First-principles data

Crystal & Space group & System & Theory & Calculated E$_{gap}$ [eV] \\
\hline
LaTi2Zn & P4/mmm & on the lattice of LaSc2Zn & DFT (r2SCAN) & 0.00 \\
AuSbSr$_{2}$ & Fm$\bar{3}$m & - & hybrid DFT (HSE06) & 0.87 \\
Cu$_{2}$LiSe$_{4}$V & P$\bar{4}$2m & - & HISS+SOC & 1.96 \\
Sn3Si6C & Imm2 & at 2 GPa & DFT (PBEsol) & 0.00 \\